Computed values

optB86b-vdW predicts that an antiparallel bilayer of PtSe2 sliding from AbC AcB to AbC BaC stacking (sites lettered from the bottom, anions in capitals) (remark: not checked against measurements; sensitive to the choice of valence shells) has an energy of a shear domain wall (Frenkel-Kontorova model) of 0.919 eV/nm, an energy of a tensile domain wall (Frenkel-Kontorova model) of 1.533 eV/nm and a width of a tensile domain wall (Frenkel-Kontorova model) of 4.51 nm.

optB86b-vdW gives a parallel-aligned MoSe2 bilayer undergoing in-plane interlayer translation from AbA BcB to AbA CaC registry (1 GPa pressure applied perpendicular to the layers, first letter is the lowest site, anion sites in capitals) (remark: not checked against measurements; sensitive to the choice of valence shells) an energy of a shear domain wall (Frenkel-Kontorova model) of 1.075 eV/nm, an energy of a tensile domain wall (Frenkel-Kontorova model) of 1.718 eV/nm and a width of a tensile domain wall (Frenkel-Kontorova model) of 5.10 nm.

LDA predicts that AP-stacked bilayer SnS2 along the sliding path from AbC AcB to AbC BaC (1 GPa pressure applied perpendicular to the layers, first letter is the lowest site, anion sites in capitals) (remark: not checked against measurements) has an energy of a shear domain wall (Frenkel-Kontorova model) of 1.028 eV/nm, an energy of a tensile domain wall (Frenkel-Kontorova model) of 1.667 eV/nm and a width of a tensile domain wall (Frenkel-Kontorova model) of 4.23 nm.

LDA gives a parallel-aligned WS2 bilayer undergoing in-plane interlayer translation from AbA BcB to AbA CaC registry (under +2% biaxial strain, stacking listed bottom to top, anions in uppercase) (remark: not checked against measurements) an energy of a shear domain wall (Frenkel-Kontorova model) of 1.064 eV/nm, an energy of a tensile domain wall (Frenkel-Kontorova model) of 1.692 eV/nm and a width of a tensile domain wall (Frenkel-Kontorova model) of 5.80 nm.